Computed values

Task: estimate the r2SCAN result for Hf₂Ga₂N(101̄0) surface (P6₃/mmc, No. 194).
Answer: r2SCAN molecular adsorption energy of H₂ -0.21 eV

Task: estimate the r2SCAN result for rock-salt scandium monoselenide(100) surface.
Answer: r2SCAN molecular adsorption energy of H₂ -0.13 eV